{"compound": "amorphous In-Ga-Zn-O (In:Ga:Zn = 10:1:1)", "system": "In atom (bonded to 5 O and 1 H; to 6 O without the defect; 2.39 Å from the defect) at an O vacancy holding one H (charge +1; as H on metal; the missing O was bonded to 2 In and 1 Ga; nearest metals Ga at 2.0 Å, In at 2.4 Å, In at 2.7 Å, In at 3.1 Å and In at 3.3 Å)", "method": "LAK on r2SCAN geometries", "remark": "such values missed their lab check, which had only other elements; a learned potential made the glass; the sign means little, as η is near 1", "quadrupole coupling C_Q of ¹¹⁵In [MHz]": 243}
{"compound": "gas-phase reaction SiH2(NEt2)2 + H2O → SiH(NEt2)2(OH) + H2", "method": "transition-state theory on PBE0-D3(BJ)", "remark": "not checked against measurements; the barrier from the reactants' complex may be much higher", "log10 of the rate per molecule in s⁻¹ under 100 Pa of the co-reactant (200 °C)": -10.7, "log10 of the rate per molecule in s⁻¹ under 100 Pa of the co-reactant (300 °C)": -8.6, "log10 of the rate per molecule in s⁻¹ under 100 Pa of the co-reactant (400 °C)": -7.0}
{"compound": "interstitial cobalt within the layer of free-standing single-layer 2H-MoTe2", "method": "HSE06", "remark": "the spin is unsure; such sites, shapes and spins missed their lab check", "net spin moment (charge -1) [μB]": 4, "net spin moment (charge -2) [μB]": 3}
{"compound": "a shorted capacitor of tetragonal (P4mm) PbTiO3 (001) between RuO2-ended SrRuO3(001) electrodes", "system": "25 cation planes thick, ending in PbO, cubic perovskite SrRuO3 strained to fit the film, abrupt single-domain model, at the interface that the polarization points toward", "method": "r2SCAN+rVV10", "remark": "not checked against measurements", "distance from the film's outermost cations to the electrode's first plane [Å]": 1.68, "buckling of the electrode's first plane [Å]": 0.13, "Bader charge of the nearer half of the electrode [e/nm²]": -3.11, "mean Bader charge of the film's outermost O [e]": -1.16, "greatest height of the film's O beyond its outermost cations [Å]": -0.36}
{"compound": "a-SiO2 slab with 4.1 surface OH per nm²", "system": "reaction Mo(CO)6 → Mo(CO)5* + CO at a full inhibitor layer of bis(dimethylamino)dimethylsilane (bound by SiMe2(NMe2)2 + H* → SiC4H12N* + C2H7N; 2.1 per nm²), 1.45 nm² cell, gas at 10 Pa", "method": "transition-state theory on HSE06-D3(BJ)//r2SCAN+rVV10", "remark": "not checked against measurements; one patch of a glass that a learned potential made; the slab has a lower form; with estimated vibrations", "log10 of the net rate per site in s⁻¹, ignoring competing reactions (150 °C)": -13.2, "log10 of the net rate per site in s⁻¹, ignoring competing reactions (250 °C)": -10.7, "log10 of the net rate per site in s⁻¹, ignoring competing reactions (350 °C)": -8.9}
{"compound": "dissociative electron ionisation of an isolated CClI molecule into CI⁺, atomic chlorine and 2 outgoing electrons", "method": "ωB97M-V//ωB97X-D3(BJ)", "thermochemical threshold energy at 0 K [eV]": 12.01}
{"compound": "SiH2N(CH3)2* → N(CH3)2* + SiH2* on Mo(110)", "method": "rev-vdW-DF2", "remark": "not checked against measurements", "reaction energy (each species adsorbed separately) [eV]": -0.29}
{"compound": "gas-phase reaction CdMe2 + NH3 → CdMe(NH2) + CH4", "method": "transition-state theory on r2SCAN-D4//PBE0-D3(BJ)", "remark": "not checked against measurements; a structure keeps a stray imaginary mode; the barrier from the reactants' complex may be much higher", "log10 of the rate per molecule in s⁻¹ under 100 Pa of the co-reactant (200 °C)": -8.0, "log10 of the rate per molecule in s⁻¹ under 100 Pa of the co-reactant (300 °C)": -5.9, "log10 of the rate per molecule in s⁻¹ under 100 Pa of the co-reactant (400 °C)": -4.4}
{"compound": "reaction Ti(N(CH3)2)2Cl2* + SiH3* → Ti(N(CH3)2)2Cl* + SiH3Cl* on Si-terminated C54-TiSi2(111)", "method": "rev-vdW-DF2", "remark": "this method missed its lab check", "activation barrier from the separately adsorbed reactants [eV]": 1.15}
{"compound": "amorphous In-Ga-Zn-O (In:Ga:Zn = 2:1:1)", "system": "O atom (neighbours Zn at 2.00 Å (which has 5 O), Zn at 2.03 Å (4 O), In at 2.11 Å (5 O), In at 2.19 Å (5 O)), defect-free, quenched sample 4, 1 eV broadening, energy scale calibrated to ZnO's measured peak", "method": "r2SCAN with a full core hole", "remark": "not checked against measurements; a learned potential made the glass", "peak cross-section of the O K-edge absorption (1st of 4 peaks) [Mb]": 0.82, "peak cross-section of the O K-edge absorption (2nd of 4 peaks) [Mb]": 0.76, "peak cross-section of the O K-edge absorption (3rd of 4 peaks) [Mb]": 0.74, "peak cross-section of the O K-edge absorption (4th of 4 peaks) [Mb]": 0.45}
{"compound": "junction of amorphous HfO2 and amorphous SiO2 between TiN(001) slabs with its oxygen content raised by 1.7 atoms per square nanometer", "system": "Si atom (bonded to 4 O at 1.63 to 1.67 Å; 2.3 Å from the defect's centre; 3.5 Å into the amorphous SiO2 from the electrode's outer plane) at interstitial H (2.3 Å into the amorphous SiO2 from the electrode's outer plane) in a stack", "method": "r2SCAN", "remark": "one small model of the interface", "Bader charge of Si (ground state) [e]": 3.35, "gain of electrons on the atom with a core hole (in the bands within about 1 eV of the Fermi level)": 0.01}
{"compound": "rutile magnesium fluoride", "space_group": "P4_2/mnm, tetragonal", "system": "Mo replacing Mg", "method": "HSE06", "zero phonon line (electron capture at charge +2) [eV]": 6.78, "relaxation energy (electron capture at charge +2) [eV]": 1.65, "mean phonon energy (electron capture at charge +2) [meV]": 73, "lower bound on the Huang Rhys factor (electron capture at charge +2)": 22.6, "classical barrier to nonradiative capture (electron capture at charge +2) [eV]": 3.98, "emission peak if radiative (electron capture at charge +2) [eV]": 5.13}
{"compound": "monolayer puckered SnS (free-standing) containing Zn_Sn", "method": "HSE06", "remark": "the defect holds the carrier little better than the perfect sheet does; one charge is never the lowest in HSE06 (negative U); such values missed their lab check", "transition level above valence band (0/-1) [eV]": 2.25, "transition level below conduction band (0/-1) [eV]": -0.02, "transition level relative to the vacuum level (0/-1) [eV]": -2.96, "transition level above valence band (-1/-2) [eV]": 2.22, "transition level below conduction band (-1/-2) [eV]": 0.01, "transition level relative to the vacuum level (-1/-2) [eV]": -2.99}
{"compound": "H at the coincidence-site-lattice interface Ru(0001)/β-Si3N4(0001)", "system": "one solute atom per 1.58 nm², matched at 25:3 surface cells, rotated by 30°, Si3N4 strained by 2.6% and 2.6%", "method": "RPBE", "remark": "the same calculation in r2SCAN missed its lab check; an idealized interface, with no sites tried inside the Si3N4; includes a transfer of charge that parted faces wouldn't have", "Rice-Wang change in the work of separation per solute atom (negative if embrittling) (solute on the Si3N4 fracture surface) [eV]": -0.63}
{"compound": "HfO2", "space_group": "Pca21", "system": "N on O's site next to Ti on Hf's site, in its lowest form at each charge", "method": "DD-r2SCAN", "remark": "not checked against measurements", "transition level above valence band (+3/+1) [eV]": 2.27, "pressure coefficient of the transition level's height above the valence band (+3/+1) [meV/GPa]": -6, "pressure coefficient of the transition level's depth below the conduction band (+3/+1) [meV/GPa]": 18}
{"compound": "CO* on Hf/N-terminated HfN(100)", "system": "1.03 nm² cell", "method": "rev-vdW-DF2", "remark": "not checked against measurements", "mean adsorption energy per adsorbate (negative if bound) (1.0 per nm²) [eV]": -1.13, "mean adsorption energy per adsorbate (negative if bound) (3.9 per nm²) [eV]": -1.14, "mean adsorption energy per adsorbate (negative if bound) (5.8 per nm²) [eV]": -1.13, "mean adsorption energy per adsorbate (negative if bound) (7.8 per nm²) [eV]": -1.13, "mean adsorption energy per adsorbate (negative if bound) (9.7 per nm²) [eV]": -1.12, "mean adsorption energy per adsorbate (negative if bound) (10.7 per nm²) [eV]": -1.02}
{"compound": "zinc-blende ZnS(110), with one H2S for each top Zn, a third of them split into SH and H", "system": "surface S atom (bonded to 3 Zn, and to Hf of the adsorbate; 1.7 Å below the adsorbate-free surface's top heavy atom) beside the adsorbed product of the step S-H* + HfCl4 → S-HfCl3* + HCl, coverage 0.82 per nm²", "method": "PBEsol ΔSCF on r2SCAN+rVV10 geometries", "remark": "its lab check passed, but had no case like this; the surface is metastable, as it has a lower form; the product may have lower forms", "core-level S 2p3/2 binding energy (from the vacuum level of the adsorbate-free surface, calibrated to one measured line) [eV]": 166.64, "core-level S 2p3/2 binding-energy shift (relative to the substrate's own line) [eV]": 0.17}
{"compound": "AlN", "space_group": "P63mc", "system": "ordered alloy with P on 1 of 8 N sites, wurtzite structure, neutral Al8N7P cell of symmetry P3m1, in shear on (10-10) along [-12-10], other stresses relaxed", "method": "r2SCAN", "distance between the Al-N neighbours that the load stretches most (at 0% shear strain) [Å]": 1.950, "distance between the Al-N neighbours that the load stretches most (at 1.4% shear strain) [Å]": 1.954, "distance between the Al-N neighbours that the load stretches most (at 3.5% shear strain) [Å]": 1.960, "distance between the Al-N neighbours that the load stretches most (at 7% shear strain) [Å]": 1.973, "distance between the Al-N neighbours that the load stretches most (at 10.5% shear strain) [Å]": 1.988, "distance between the Al-N neighbours that the load stretches most (at 14% shear strain) [Å]": 2.007}
{"compound": "rock-salt titanium carbide", "system": "Cr replacing Ti", "method": "r2SCAN", "remark": "not checked against measurements", "isotropic principal value of the elastic dipole (positive if it expands the crystal) [eV]": -4.5}
{"compound": "wurtzite AlN with Zn on 12.5% of the cation sites and Ti on 12.5% of the cation sites", "system": "stress-free, one quasi-random Al36Zn6Ti6N48 cell", "method": "r2SCAN+rVV10", "remark": "not checked against measurements", "lattice constant a [Å]": 3.153, "lattice constant c [Å]": 5.002}
{"compound": "ZrO2", "space_group": "P42/nmc", "system": "Pb on Zr's site", "method": "r2SCAN", "remark": "this charge state isn't settled", "distance from the Pb atom to its nearest neighbour, O (charge +2) [Å]": 2.10, "displacement of the Pb atom from the lattice site (charge +2) [Å]": 0.05}
{"compound": "bare cubic TaN(100), distorted", "system": "surface Ta atom (bonded to 5 N, and to Si of the adsorbate; 0.6 Å below the adsorbate-free surface's top heavy atom) beside reacted SiHCl3 (split into Cl2HSi (on Ta) and Cl (on Ta)), coverage 0.65 per nm²", "method": "PBEsol ΔSCF on r2SCAN+rVV10 geometries", "remark": "its lab check passed, but had no case like this; the thin slab distorts; the surface is metastable, as it has a lower form; the slab is probably too thin, so it may be 0.4 eV off; its calibration, in a metal, may not carry over; other products may be lower", "core-level Ta 4f7/2 binding energy (from the Fermi level, calibrated to one measured line) [eV]": 23.46}
{"compound": "gaseous In(O)H", "system": "name: hydridooxoindium", "method": "binary-encounter-Bethe (BEB) theory on Hartree-Fock orbitals with an ωB97M-V threshold", "remark": "not checked against measurements", "peak total electron-impact ionization cross section [Å²]": 6.77, "electron energy at the peak of the ionization cross section [eV]": 80}
{"compound": "[Pt(OH)(H2O)3]+ in water", "system": "square planar, singlet", "method": "ωB97M-V/SMD//B3LYP-D4 with no outer waters", "Wiberg bond order from Pt to hydroxide": 0.57, "lowest Wiberg bond order from Pt to water": 0.28, "highest Wiberg bond order from Pt to water": 0.36}